{"formula": "splitting of CHCNC* into co-products CHC* and CN* on the (10-15) face of ruthenium", "xc": "r2SCAN+rVV10//rev-vdW-DF2", "remark": "the same calculation in rev-vdW-DF2 missed its lab check", "activation barrier from the adsorbed reactant [eV]": 0.64}